Q: What does HSE06 give for the (110) face of BaCuSn (space group C2/m) (8.3 Å slab)?
A: The work function φ is 2.50 eV.

Task: estimate the PBEsol+DMFT result for a Ni-on-Hf substitution (Ni$_\text{Hf}$) in HfS$_3$ (space group P2$_1$/m) (on 1 of 8 sublattice sites).
Answer: highest long-lived on-site d-electron moment in the paramagnetic (PM) phase 0.067 Bohr magnetons and largest instantaneous d-electron local moment 0.987 Bohr magnetons

Task: estimate the r2SCAN+D3(BJ) result for NbMoS$_2$Se$_2$ (space group Cm).
Answer: formation enthalpy -1.01 eV atom⁻¹

Q: What does PET-MAD-S 1.6 (machine-learned potential) give for a neutral Hf vacancy (site 1 of 3) in Hf3NbMo2N6 (space group R3) (48-atom cell, from the pure elements)?
A: The E$_f$ is 3.15 eV.

Task: estimate the LDA result for a Hf-on-Sb substitution (Hf$_\text{Sb}$) in Cu$_3$SbSe$_4$ (space group I$\bar{4}$2m) (on 1 of 4 sublattice sites).
Answer: electronic density of states near the Fermi level (within about 0.4 eV) 0.421 states/eV per atom

Task: estimate the OFR2 result for the (100) face of TiWNi$_2$Si$_2$ (space group P2$_1$/m) (12.1 Å slab).
Answer: electronic density of states near the Fermi level (within about 0.2 eV) 0.677 states/eV per atom

Task: estimate the HSE06 result for a Cu-on-Pt substitution (Cu$_\text{Pt}$) (next to 6 S) in a sheet of Pt$_3$SeS$_5$ (on 1 of 9 sublattice sites) (remark: doubtful).
Answer: CBM depth below vacuum 5.59 eV

Q: What does r²SCAN give for the (010) face of Ba$_2$PdPH (space group P2$_1$/m) (8.8 Å slab)?
A: The CBM depth below vacuum is 1.38 eV.

Q: What does r2SCAN+rVV10 give for a Co-on-Ir substitution (Co$_\text{Ir}$) in ZrTaIr$_2$ (space group P4/mmm) (on 1 of 16 sublattice sites)?
A: The electronic density of states near the Fermi level (within about 0.4 eV) is 0.670 states/eV per atom.

Q: What does r²SCAN give for W substituting for Nb in Ta2NbCN2 (space group P3m1) (1 in 4)?
A: The a is 2.965 Å, the lattice parameter c is 8.611 Å, the mean dopant–neighbour distance over the 6 closest atoms is 2.221 Å and the relative change in volume per atom is -0.790 %.

Task: estimate the GGA-PBEsol result for a Pb-on-In substitution (Pb$_\text{In}$) (site 1 of 2) in Pd$_{12}$In$_3$Sn (space group P4/mmm) (on 1 of 6 sublattice sites).
Answer: substitutional energy 0.60 eV

Task: estimate the MACE-MPA-0 (machine-learned potential) result for Cl substituting for Se (site 2 of 3) in Cd8SSe3Te4 (space group P3m1) (1 in 9).
Answer: substitutional energy -0.09 eV